Simulation summary

The (0001) facet of MnZr(BO3)2 in R-3 (outermost layer half a plane of Mn, subsurface BO3, from the bulk band edges) was studied in r2SCAN+U, where its ionization potential equals 5.01 eV. The (001) facet of Nb2P4O15 in P21 (outermost layer O, subsurface O, O, O and Nb, from the bulk band edges) was studied in HSE06, where its ionization potential equals 9.69 eV.